Relaxed structures from a DFT study of Ru substituting for Si at the coincidence interface of tetragonal MoSi2(110) with Ta-terminated WC-type TaN(0001)

They can include metastable forms and reference structures, such as a clean host or a free molecule. Learned potentials proposed many of the starting structures, and made any amorphous part.

A periodic cell (Mo24N27RuSi47Ta36), relaxed in r2SCAN with the first 30 atoms held:
135
Lattice="9.0347 0 0 4.4959 7.8367 0 -0.1181 0.2051 24.6637" pbc="T T T"
Si 6.396 1.415 0.064
Si 6.456 6.654 0.063
N 3.025 5.264 20.648
N 9.002 5.301 20.585
N 1.533 2.676 20.651
N 4.552 2.669 20.668
N 7.564 2.652 20.658
N 6.036 5.262 20.691
N 4.522 7.891 20.704
N 7.547 7.896 20.689
N 10.575 7.888 20.663
Ta 10.449 4.485 22.004
Ta 9.118 1.787 22.111
Ta 3.07 1.867 22.112
Ta 4.491 4.326 22.139
Ta 7.537 4.374 22.051
Ta 9.072 7.039 22.062
Ta 12.073 6.965 22.113
Ta 6.097 1.79 22.206
Ta 6.049 6.993 22.217
Si 8.618 5.545 24.273
Si 1.763 1.58 24.407
Si 4.114 2.877 24.397
Si 8.509 3.006 24.384
Si 4.082 5.661 24.409
Si 10.723 6.897 24.375
Mo 4.014 0.326 24.519
Mo 8.524 0.362 24.508
Mo 10.94 4.186 24.495
Mo 6.291 4.3 24.497
Si 9.831 3.397 2.03
Mo 9.809 5.996 2.049
Si 0.77 0.785 2.074
Si 5.268 0.764 2.142
Mo 3.04 2.078 2.077
Mo 7.564 2.105 2.083
Si 5.292 3.404 2.074
Si 3.031 4.692 2.054
Si 7.551 4.701 2.066
Mo 5.27 6.006 2.097
Si 7.561 7.322 2.145
Si 12.053 7.314 2.077
Mo 8.686 0.127 4.338
Si 1.92 1.443 4.341
Si 4.144 2.73 4.342
Mo 6.42 4.043 4.334
Mo 10.935 4.045 4.329
Si 8.689 5.349 4.333
Si 10.916 6.641 4.329
Mo 4.171 0.118 4.351
Si 6.442 1.442 4.359
Si 8.678 2.735 4.356
Si 4.162 5.353 4.367
Si 6.393 6.646 4.365
Si 0.777 0.767 6.609
Si 5.28 0.768 6.626
Mo 3.035 2.08 6.602
Mo 7.553 2.078 6.597
Si 5.296 3.388 6.598
Si 9.824 3.385 6.615
Si 3.012 4.674 6.618
Si 7.526 4.682 6.599
Mo 5.283 5.994 6.609
Mo 9.8 5.996 6.58
Si 7.543 7.312 6.639
Si 12.074 7.312 6.596
Mo 4.169 0.116 8.845
Si 8.697 5.353 8.803
Si 10.905 6.622 8.807
Mo 8.696 0.122 8.852
Si 1.915 1.425 8.927
Si 6.418 1.412 8.884
Si 4.162 2.724 8.906
Si 8.675 2.712 8.89
Mo 6.416 4.006 8.852
Mo 10.926 4.038 8.861
Si 4.165 5.333 8.885
Si 6.426 6.661 8.972
Si 7.542 4.853 10.861
Si 12.006 7.277 10.883
Mo 7.547 1.999 11.12
Mo 3.021 2.214 11.105
Mo 5.241 5.936 11.123
Mo 9.821 5.934 11.074
Si 0.85 0.677 11.227
Si 5.399 3.352 11.207
Si 9.731 3.387 11.195
Si 2.998 4.768 11.221
Si 5.215 0.66 11.259
Ru 7.567 7.356 11.614
Ta 7.543 4.433 13.369
Ta 12.067 7.057 13.419
Ta 6.035 1.852 13.523
Ta 9.083 1.855 13.513
Ta 4.444 4.391 13.481
Ta 10.636 4.389 13.502
Ta 3.058 1.671 13.623
Ta 5.943 7.045 13.591
Ta 9.141 7.043 13.592
N 7.558 2.671 14.927
N 6.034 5.288 14.929
N 9.06 5.292 14.938
N 1.542 2.67 14.982
N 4.537 2.676 14.991
N 3.037 5.29 14.957
N 4.513 7.928 14.983
N 10.567 7.931 14.987
N 7.54 7.866 15.051
Ta 7.549 4.415 16.335
Ta 3.04 1.796 16.416
Ta 6.053 1.811 16.387
Ta 9.061 1.811 16.381
Ta 4.54 4.414 16.372
Ta 10.56 4.414 16.364
Ta 6.031 7.024 16.41
Ta 9.053 7.025 16.401
Ta 12.062 7.035 16.367
N 1.528 2.671 17.817
N 4.551 2.672 17.832
N 7.552 2.673 17.807
N 3.033 5.289 17.801
N 6.04 5.281 17.812
N 9.044 5.277 17.791
N 4.524 7.894 17.824
N 7.532 7.892 17.84
N 10.563 7.902 17.819
Ta 9.066 1.796 19.247
Ta 7.54 4.412 19.216
Ta 10.552 4.413 19.214
Ta 9.042 7.027 19.234
Ta 12.062 7.019 19.246
Ta 3.038 1.796 19.263
Ta 6.058 1.796 19.264
Ta 4.537 4.411 19.253
Ta 6.034 7.021 19.28

A periodic cell (Mo24N27RuSi47Ta36), relaxed in r2SCAN with the first 30 atoms held:
135
Lattice="9.0347 0 0 4.4959 7.8367 0 -0.1181 0.2051 24.6637" pbc="T T T"
Si 6.396 1.415 0.064
Si 6.456 6.654 0.063
N 3.025 5.264 20.648
N 9.002 5.301 20.585
N 1.533 2.676 20.651
N 4.552 2.669 20.668
N 7.564 2.652 20.658
N 6.036 5.262 20.691
N 4.522 7.891 20.704
N 7.547 7.896 20.689
N 10.575 7.888 20.663
Ta 10.449 4.485 22.004
Ta 9.118 1.787 22.111
Ta 3.07 1.867 22.112
Ta 4.491 4.326 22.139
Ta 7.537 4.374 22.051
Ta 9.072 7.039 22.062
Ta 12.073 6.965 22.113
Ta 6.097 1.79 22.206
Ta 6.049 6.993 22.217
Si 8.618 5.545 24.273
Si 1.763 1.58 24.407
Si 4.114 2.877 24.397
Si 8.509 3.006 24.384
Si 4.082 5.661 24.409
Si 10.723 6.897 24.375
Mo 4.014 0.326 24.519
Mo 8.524 0.362 24.508
Mo 10.94 4.186 24.495
Mo 6.291 4.3 24.497
Si 9.841 3.398 2.029
Si 0.781 0.786 2.072
Si 5.279 0.766 2.142
Mo 3.051 2.08 2.078
Mo 7.575 2.106 2.082
Si 5.304 3.406 2.075
Si 3.042 4.694 2.051
Si 7.563 4.703 2.063
Mo 5.282 6.008 2.098
Mo 9.821 5.998 2.051
Si 7.574 7.324 2.143
Si 12.065 7.316 2.077
Mo 8.707 0.13 4.337
Si 1.942 1.447 4.338
Si 4.165 2.732 4.343
Mo 6.442 4.047 4.332
Mo 10.956 4.049 4.332
Si 8.711 5.352 4.333
Si 10.938 6.644 4.328
Mo 4.193 0.12 4.353
Si 6.465 1.445 4.359
Si 8.699 2.738 4.354
Si 4.183 5.356 4.362
Si 6.415 6.649 4.362
Si 0.813 0.777 6.602
Si 5.311 0.773 6.624
Mo 3.072 2.082 6.602
Mo 7.584 2.082 6.599
Si 5.329 3.393 6.593
Si 9.858 3.388 6.621
Si 3.045 4.681 6.612
Si 7.56 4.685 6.594
Mo 5.315 6 6.603
Mo 9.825 6.003 6.587
Si 7.575 7.322 6.633
Si 12.101 7.315 6.597
Mo 8.735 0.12 8.822
Mo 6.448 4.027 8.848
Si 8.729 5.357 8.813
Si 10.942 6.632 8.822
Mo 4.214 0.126 8.884
Si 6.465 1.422 8.877
Si 4.201 2.734 8.881
Si 8.726 2.713 8.889
Mo 10.971 4.05 8.855
Si 4.201 5.337 8.876
Si 6.443 6.674 8.909
Si 1.933 1.428 8.995
Si 7.613 4.712 10.887
Si 12.14 7.307 10.88
Mo 7.591 2.034 11.112
Mo 3.149 2.234 11.107
Mo 5.339 5.947 11.119
Mo 9.798 5.957 11.088
Si 5.349 0.651 11.224
Si 9.832 3.302 11.213
Si 5.455 3.393 11.217
Si 3.019 4.788 11.221
Si 7.562 7.404 11.331
Ru 0.855 0.707 11.545
Ta 7.51 4.44 13.41
Ta 12.067 7.069 13.419
Ta 5.951 1.826 13.493
Ta 4.437 4.408 13.475
Ta 10.621 4.413 13.508
Ta 2.99 1.681 13.61
Ta 8.999 1.857 13.582
Ta 6.025 7.017 13.605
Ta 9.069 7.051 13.55
N 9.04 5.289 14.938
N 1.507 2.67 14.984
N 4.502 2.669 14.977
N 7.503 2.683 14.954
N 3.028 5.292 14.952
N 6.008 5.271 14.953
N 4.508 7.906 14.992
N 7.515 7.85 15.042
N 10.544 7.919 14.961
Ta 7.526 4.411 16.35
Ta 3.017 1.793 16.409
Ta 6.026 1.803 16.38
Ta 9.039 1.803 16.4
Ta 4.518 4.406 16.372
Ta 10.542 4.414 16.363
Ta 6.014 7.013 16.417
Ta 9.035 7.016 16.389
Ta 12.046 7.031 16.364
N 1.518 2.669 17.818
N 4.535 2.667 17.826
N 7.533 2.668 17.812
N 3.019 5.287 17.801
N 6.025 5.278 17.818
N 9.033 5.278 17.793
N 4.512 7.888 17.83
N 7.522 7.889 17.838
N 10.547 7.898 17.814
Ta 7.533 4.41 19.22
Ta 10.546 4.412 19.214
Ta 9.035 7.026 19.232
Ta 12.055 7.016 19.245
Ta 3.031 1.794 19.262
Ta 6.05 1.793 19.262
Ta 9.059 1.794 19.251
Ta 4.529 4.409 19.253
Ta 6.027 7.019 19.283

A periodic cell (Mo24N27RuSi47Ta36), relaxed in r2SCAN with the first 30 atoms held:
135
Lattice="9.0347 0 0 4.4959 7.8367 0 -0.1181 0.2051 24.6637" pbc="T T T"
Si 6.396 1.415 0.064
Si 6.456 6.654 0.063
N 3.025 5.264 20.648
N 9.002 5.301 20.585
N 1.533 2.676 20.651
N 4.552 2.669 20.668
N 7.564 2.652 20.658
N 6.036 5.262 20.691
N 4.522 7.891 20.704
N 7.547 7.896 20.689
N 10.575 7.888 20.663
Ta 10.449 4.485 22.004
Ta 9.118 1.787 22.111
Ta 3.07 1.867 22.112
Ta 4.491 4.326 22.139
Ta 7.537 4.374 22.051
Ta 9.072 7.039 22.062
Ta 12.073 6.965 22.113
Ta 6.097 1.79 22.206
Ta 6.049 6.993 22.217
Si 8.618 5.545 24.273
Si 1.763 1.58 24.407
Si 4.114 2.877 24.397
Si 8.509 3.006 24.384
Si 4.082 5.661 24.409
Si 10.723 6.897 24.375
Mo 4.014 0.326 24.519
Mo 8.524 0.362 24.508
Mo 10.94 4.186 24.495
Mo 6.291 4.3 24.497
Si 9.857 3.364 2.031
Mo 9.836 5.965 2.047
Si 5.296 0.731 2.143
Si 0.796 0.754 2.074
Mo 3.066 2.046 2.076
Mo 7.59 2.073 2.083
Si 5.319 3.373 2.075
Si 3.058 4.659 2.052
Si 7.578 4.67 2.063
Mo 5.297 5.974 2.098
Si 7.59 7.289 2.144
Si 12.079 7.282 2.076
Mo 4.224 0.054 4.35
Mo 8.737 0.065 4.337
Si 1.971 1.382 4.341
Si 4.195 2.667 4.341
Mo 6.471 3.981 4.333
Mo 10.985 3.981 4.328
Si 8.741 5.286 4.332
Si 10.968 6.578 4.328
Si 6.496 1.38 4.364
Si 8.729 2.672 4.357
Si 4.211 5.289 4.362
Si 6.445 6.583 4.361
Si 0.85 0.68 6.607
Si 5.355 0.676 6.625
Mo 3.113 1.984 6.599
Mo 7.629 1.987 6.607
Si 5.372 3.297 6.596
Si 9.898 3.292 6.629
Si 3.089 4.582 6.617
Si 7.604 4.587 6.596
Mo 5.357 5.904 6.598
Mo 9.875 5.904 6.579
Si 7.618 7.223 6.625
Si 12.149 7.222 6.597
Mo 6.496 3.92 8.845
Mo 11.032 3.911 8.841
Si 8.791 5.232 8.8
Si 10.994 6.511 8.803
Si 2.011 1.308 8.931
Si 6.527 1.306 8.888
Si 4.265 2.612 8.896
Si 4.248 5.212 8.88
Si 6.497 6.521 8.895
Mo 8.765 7.815 8.867
Mo 13.296 7.826 8.853
Si 8.801 2.601 8.962
Si 7.839 4.404 10.855
Si 12.133 7.1 10.878
Mo 3.294 1.879 11.082
Mo 7.626 1.868 11.13
Mo 5.351 5.845 11.126
Mo 9.877 5.865 11.071
Si 5.472 0.523 11.208
Si 5.493 3.288 11.212
Si 3.025 4.548 11.246
Si 7.63 7.086 11.198
Si 0.884 0.659 11.268
Ru 10.023 3.165 11.605
Ta 7.483 4.481 13.369
Ta 12.044 7.11 13.42
Ta 5.916 1.835 13.485
Ta 4.47 4.442 13.506
Ta 6.01 7.079 13.535
Ta 9.001 7.194 13.499
Ta 8.96 1.801 13.592
Ta 2.861 1.922 13.622
Ta 10.562 4.573 13.586
N 7.496 2.723 14.933
N 5.986 5.345 14.929
N 9.009 5.35 14.934
N 6.013 0.131 14.955
N 1.456 2.745 15.045
N 4.482 2.725 14.986
N 3.017 5.335 14.99
N 4.493 7.931 14.988
N 7.493 7.953 14.995
Ta 7.509 4.458 16.335
Ta 2.997 1.844 16.415
Ta 6.012 1.847 16.374
Ta 9.021 1.842 16.403
Ta 4.509 4.454 16.382
Ta 10.524 4.462 16.396
Ta 6.005 7.062 16.394
Ta 9.01 7.069 16.369
Ta 12.029 7.069 16.368
N 1.502 2.696 17.829
N 4.526 2.697 17.831
N 7.52 2.7 17.809
N 3.012 5.319 17.813
N 6.018 5.314 17.812
N 9.012 5.315 17.791
N 4.503 7.915 17.826
N 7.51 7.918 17.829
N 10.533 7.927 17.807
Ta 7.526 4.428 19.216
Ta 10.538 4.429 19.221
Ta 9.028 7.043 19.227
Ta 12.049 7.033 19.246
Ta 3.026 1.809 19.263
Ta 6.044 1.808 19.26
Ta 9.052 1.809 19.252
Ta 4.525 4.425 19.255
Ta 6.022 7.035 19.276

A periodic cell (Mo24N27RuSi47Ta36), relaxed in r2SCAN with the first 30 atoms held:
135
Lattice="9.0347 0 0 4.4959 7.8367 0 -0.1181 0.2051 24.6637" pbc="T T T"
Si 6.396 1.415 0.064
Si 6.456 6.654 0.063
N 3.025 5.264 20.648
N 9.002 5.301 20.585
N 1.533 2.676 20.651
N 4.552 2.669 20.668
N 7.564 2.652 20.658
N 6.036 5.262 20.691
N 4.522 7.891 20.704
N 7.547 7.896 20.689
N 10.575 7.888 20.663
Ta 10.449 4.485 22.004
Ta 9.118 1.787 22.111
Ta 3.07 1.867 22.112
Ta 4.491 4.326 22.139
Ta 7.537 4.374 22.051
Ta 9.072 7.039 22.062
Ta 12.073 6.965 22.113
Ta 6.097 1.79 22.206
Ta 6.049 6.993 22.217
Si 8.618 5.545 24.273
Si 1.763 1.58 24.407
Si 4.114 2.877 24.397
Si 8.509 3.006 24.384
Si 4.082 5.661 24.409
Si 10.723 6.897 24.375
Mo 4.014 0.326 24.519
Mo 8.524 0.362 24.508
Mo 10.94 4.186 24.495
Mo 6.291 4.3 24.497
Si 9.821 3.402 2.03
Mo 9.8 6.001 2.049
Si 0.761 0.79 2.074
Si 5.259 0.77 2.141
Mo 3.03 2.083 2.077
Mo 7.556 2.11 2.084
Si 5.284 3.409 2.072
Si 3.022 4.697 2.054
Si 7.543 4.706 2.066
Mo 5.262 6.011 2.095
Si 7.553 7.328 2.144
Si 12.044 7.319 2.076
Mo 8.668 0.137 4.336
Si 1.903 1.454 4.338
Si 4.129 2.741 4.34
Mo 6.403 4.053 4.334
Mo 10.918 4.056 4.328
Si 8.673 5.36 4.332
Si 10.9 6.652 4.33
Mo 4.156 0.13 4.35
Si 6.426 1.452 4.36
Si 8.659 2.743 4.362
Si 4.143 5.363 4.36
Si 6.377 6.656 4.363
Si 0.751 0.784 6.601
Si 5.26 0.785 6.636
Mo 3.008 2.097 6.598
Mo 7.53 2.09 6.604
Si 5.271 3.4 6.599
Si 9.802 3.404 6.617
Si 2.991 4.694 6.615
Si 7.502 4.694 6.596
Mo 5.257 6.012 6.6
Mo 9.774 6.011 6.58
Si 7.521 7.33 6.625
Si 12.048 7.33 6.603
Mo 4.128 0.135 8.828
Mo 6.373 4.043 8.844
Si 8.658 5.371 8.81
Si 10.856 6.649 8.81
Mo 8.677 0.123 8.864
Si 1.885 1.448 8.913
Si 4.122 2.747 8.899
Si 8.645 2.731 8.88
Mo 10.889 4.067 8.857
Si 4.132 5.353 8.888
Si 6.39 6.668 8.895
Si 6.365 1.424 8.957
Si 7.527 4.734 10.879
Si 11.885 7.352 10.869
Mo 7.559 2.077 11.12
Mo 2.931 2.243 11.094
Mo 9.748 5.932 11.095
Mo 5.306 5.955 11.119
Si 0.76 0.679 11.209
Si 5.317 3.288 11.191
Si 9.686 3.42 11.218
Si 2.974 4.812 11.218
Si 7.568 7.466 11.363
Ru 5.243 0.733 11.562
Ta 7.563 4.447 13.41
Ta 12.067 7.074 13.405
Ta 9.148 1.841 13.491
Ta 4.467 4.422 13.477
Ta 10.655 4.395 13.5
Ta 3.096 1.671 13.605
Ta 6.1 1.858 13.587
Ta 6.014 7.048 13.561
Ta 9.042 7.006 13.601
N 3.047 5.291 14.95
N 6.044 5.29 14.934
N 1.566 2.665 14.975
N 4.56 2.672 14.986
N 7.603 2.686 14.954
N 9.078 5.272 14.953
N 7.556 7.845 15.042
N 4.53 7.913 14.961
N 10.569 7.911 14.989
Ta 7.565 4.41 16.349
Ta 3.054 1.793 16.409
Ta 6.069 1.804 16.403
Ta 9.081 1.802 16.378
Ta 4.552 4.412 16.37
Ta 10.577 4.408 16.363
Ta 6.042 7.014 16.402
Ta 9.067 7.014 16.404
Ta 12.069 7.031 16.36
N 1.54 2.665 17.812
N 4.556 2.67 17.831
N 7.565 2.668 17.813
N 3.043 5.286 17.8
N 6.046 5.281 17.814
N 9.056 5.273 17.796
N 4.534 7.889 17.82
N 7.538 7.89 17.837
N 10.571 7.896 17.822
Ta 9.071 1.794 19.247
Ta 7.545 4.409 19.219
Ta 10.558 4.411 19.214
Ta 9.046 7.026 19.235
Ta 12.067 7.016 19.245
Ta 3.042 1.794 19.262
Ta 6.063 1.794 19.267
Ta 4.541 4.41 19.253
Ta 6.037 7.02 19.278

A periodic cell (Mo24N27RuSi47Ta36), relaxed in r2SCAN with the first 30 atoms held:
135
Lattice="9.0347 0 0 4.4959 7.8367 0 -0.1181 0.2051 24.6637" pbc="T T T"
Si 6.396 1.415 0.064
Si 6.456 6.654 0.063
N 3.025 5.264 20.648
N 9.002 5.301 20.585
N 1.533 2.676 20.651
N 4.552 2.669 20.668
N 7.564 2.652 20.658
N 6.036 5.262 20.691
N 4.522 7.891 20.704
N 7.547 7.896 20.689
N 10.575 7.888 20.663
Ta 10.449 4.485 22.004
Ta 9.118 1.787 22.111
Ta 3.07 1.867 22.112
Ta 4.491 4.326 22.139
Ta 7.537 4.374 22.051
Ta 9.072 7.039 22.062
Ta 12.073 6.965 22.113
Ta 6.097 1.79 22.206
Ta 6.049 6.993 22.217
Si 8.618 5.545 24.273
Si 1.763 1.58 24.407
Si 4.114 2.877 24.397
Si 8.509 3.006 24.384
Si 4.082 5.661 24.409
Si 10.723 6.897 24.375
Mo 4.014 0.326 24.519
Mo 8.524 0.362 24.508
Mo 10.94 4.186 24.495
Mo 6.291 4.3 24.497
Si 9.811 3.376 2.025
Mo 9.788 5.975 2.049
Si 5.246 0.743 2.136
Si 0.748 0.764 2.074
Mo 3.017 2.056 2.078
Mo 7.544 2.085 2.087
Si 5.271 3.383 2.067
Si 3.01 4.671 2.053
Si 7.529 4.68 2.065
Mo 5.251 5.986 2.093
Si 7.542 7.302 2.144
Si 12.031 7.293 2.069
Mo 8.644 0.086 4.333
Si 1.882 1.404 4.337
Si 4.104 2.69 4.335
Mo 6.379 4.003 4.333
Mo 10.895 4.005 4.331
Si 8.65 5.309 4.327
Si 10.876 6.6 4.326
Mo 4.133 0.078 4.351
Si 6.402 1.402 4.353
Si 8.636 2.693 4.356
Si 4.12 5.312 4.354
Si 6.352 6.605 4.36
Si 0.712 0.708 6.591
Si 5.221 0.713 6.627
Mo 2.975 2.014 6.603
Mo 7.494 2.014 6.599
Si 5.23 3.325 6.589
Si 9.766 3.33 6.609
Si 2.955 4.614 6.616
Si 7.47 4.621 6.594
Mo 5.221 5.939 6.601
Mo 9.74 5.943 6.585
Si 7.489 7.256 6.62
Si 12.011 7.252 6.586
Mo 6.337 3.948 8.808
Si 8.62 5.273 8.813
Si 10.83 6.555 8.808
Si 1.819 1.34 8.864
Si 6.332 1.36 8.891
Si 8.597 2.641 8.88
Mo 10.841 3.964 8.859
Si 4.09 5.24 8.881
Si 6.331 6.561 8.883
Mo 8.582 7.866 8.889
Mo 13.117 7.874 8.854
Si 4.1 2.67 8.965
Si 7.43 4.553 10.869
Si 11.944 7.187 10.887
Mo 2.822 2 11.04
Mo 7.464 1.98 11.119
Mo 5.246 5.84 11.121
Mo 9.732 5.894 11.091
Si 0.642 0.589 11.202
Si 9.669 3.344 11.219
Si 2.972 4.623 11.241
Si 7.524 7.164 11.234
Si 5.216 0.647 11.291
Ru 5.122 3.173 11.524
Ta 7.611 4.486 13.394
Ta 12.129 7.116 13.424
Ta 9.194 1.861 13.487
Ta 10.651 4.436 13.53
Ta 6.084 7.172 13.503
Ta 6.145 1.825 13.587
Ta 3.233 1.865 13.604
Ta 4.546 4.543 13.581
Ta 9.1 7.073 13.554
N 7.624 2.721 14.938
N 9.116 5.337 14.946
N 6.09 5.351 14.937
N 1.603 2.716 14.976
N 4.627 2.742 15.035
N 3.067 5.334 14.989
N 7.59 7.939 15
N 10.606 7.934 14.986
N 4.581 7.957 14.957
Ta 7.594 4.454 16.341
Ta 3.088 1.837 16.409
Ta 6.098 1.837 16.406
Ta 9.108 1.842 16.372
Ta 4.582 4.458 16.405
Ta 10.6 4.451 16.374
Ta 6.078 7.064 16.386
Ta 9.088 7.059 16.39
Ta 12.101 7.066 16.372
N 1.558 2.692 17.815
N 4.579 2.693 17.842
N 7.586 2.696 17.809
N 3.059 5.315 17.814
N 6.073 5.316 17.816
N 9.073 5.307 17.793
N 4.557 7.917 17.817
N 7.56 7.918 17.83
N 10.588 7.921 17.823
Ta 9.082 1.808 19.245
Ta 7.555 4.425 19.217
Ta 10.567 4.425 19.217
Ta 9.056 7.04 19.232
Ta 12.077 7.032 19.248
Ta 3.052 1.808 19.262
Ta 6.073 1.807 19.269
Ta 4.552 4.425 19.262
Ta 6.049 7.036 19.274

A periodic cell (Mo24N27RuSi47Ta36), relaxed in r2SCAN with the first 30 atoms held:
135
Lattice="9.0347 0 0 4.4959 7.8367 0 -0.1181 0.2051 24.6637" pbc="T T T"
Si 6.396 1.415 0.064
Si 6.456 6.654 0.063
N 3.025 5.264 20.648
N 9.002 5.301 20.585
N 1.533 2.676 20.651
N 4.552 2.669 20.668
N 7.564 2.652 20.658
N 6.036 5.262 20.691
N 4.522 7.891 20.704
N 7.547 7.896 20.689
N 10.575 7.888 20.663
Ta 10.449 4.485 22.004
Ta 9.118 1.787 22.111
Ta 3.07 1.867 22.112
Ta 4.491 4.326 22.139
Ta 7.537 4.374 22.051
Ta 9.072 7.039 22.062
Ta 12.073 6.965 22.113
Ta 6.097 1.79 22.206
Ta 6.049 6.993 22.217
Si 8.618 5.545 24.273
Si 1.763 1.58 24.407
Si 4.114 2.877 24.397
Si 8.509 3.006 24.384
Si 4.082 5.661 24.409
Si 10.723 6.897 24.375
Mo 4.014 0.326 24.519
Mo 8.524 0.362 24.508
Mo 10.94 4.186 24.495
Mo 6.291 4.3 24.497
Si 9.836 3.404 2.028
Si 3.038 4.699 2.049
Si 0.776 0.791 2.07
Si 5.273 0.771 2.139
Mo 3.046 2.085 2.078
Mo 7.57 2.111 2.082
Si 5.299 3.411 2.071
Si 7.558 4.708 2.061
Mo 5.277 6.013 2.098
Mo 9.816 6.003 2.052
Si 7.568 7.329 2.141
Si 12.06 7.321 2.075
Mo 8.697 0.139 4.337
Si 1.931 1.456 4.334
Si 4.155 2.744 4.335
Si 8.689 2.748 4.349
Mo 6.431 4.057 4.332
Mo 10.947 4.058 4.33
Si 8.701 5.363 4.329
Si 10.928 6.654 4.326
Mo 4.182 0.132 4.352
Si 6.454 1.454 4.354
Si 4.172 5.366 4.361
Si 6.403 6.658 4.363
Si 0.792 0.788 6.597
Si 5.299 0.787 6.621
Mo 3.054 2.095 6.6
Mo 7.568 2.091 6.592
Si 5.313 3.408 6.586
Si 9.837 3.406 6.604
Si 3.033 4.7 6.617
Si 7.545 4.697 6.589
Mo 5.301 6.017 6.61
Mo 9.813 6.02 6.582
Si 7.565 7.336 6.624
Si 12.091 7.33 6.601
Mo 6.445 4.039 8.831
Mo 10.932 4.065 8.827
Si 8.705 5.383 8.802
Si 10.922 6.642 8.815
Mo 4.188 0.147 8.89
Mo 8.726 0.153 8.856
Si 6.445 1.441 8.875
Si 1.943 1.458 8.921
Si 8.702 2.738 8.869
Si 4.185 2.767 8.874
Si 4.166 5.339 8.932
Si 6.43 6.674 8.897
Si 7.59 4.724 10.876
Si 12.042 7.274 10.878
Mo 7.575 2.053 11.105
Mo 3.089 2.251 11.077
Mo 5.364 5.979 11.131
Mo 9.771 5.988 11.101
Si 0.837 0.729 11.246
Si 5.307 0.707 11.222
Si 5.401 3.412 11.213
Si 9.797 3.419 11.215
Ru 3.061 4.839 11.359
Si 7.563 7.412 11.37
Ta 7.527 4.435 13.41
Ta 12.06 7.03 13.424
Ta 5.996 1.831 13.505
Ta 9.063 1.838 13.521
Ta 4.474 4.407 13.539
Ta 10.602 4.393 13.548
Ta 3.021 1.658 13.595
Ta 6.006 7.025 13.583
Ta 9.053 7.033 13.561
N 7.541 2.662 14.926
N 1.526 2.658 14.981
N 4.512 2.655 14.983
N 3.025 5.267 14.967
N 6.023 5.28 14.957
N 9.049 5.285 14.95
N 7.527 7.844 15.042
N 4.51 7.896 14.969
N 10.547 7.903 14.96
Ta 3.03 1.789 16.409
Ta 6.04 1.796 16.379
Ta 9.053 1.796 16.381
Ta 4.529 4.402 16.388
Ta 7.539 4.405 16.351
Ta 10.552 4.406 16.377
Ta 6.024 7.013 16.413
Ta 9.041 7.014 16.396
Ta 12.051 7.023 16.363
N 1.522 2.661 17.818
N 4.542 2.661 17.831
N 7.544 2.663 17.807
N 3.026 5.283 17.808
N 6.033 5.277 17.82
N 9.038 5.274 17.797
N 4.518 7.887 17.824
N 7.526 7.887 17.838
N 10.554 7.895 17.814
Ta 9.062 1.792 19.247
Ta 7.536 4.407 19.22
Ta 10.548 4.409 19.218
Ta 9.038 7.025 19.233
Ta 12.058 7.015 19.245
Ta 3.034 1.792 19.262
Ta 6.054 1.791 19.262
Ta 4.533 4.407 19.257
Ta 6.03 7.018 19.281
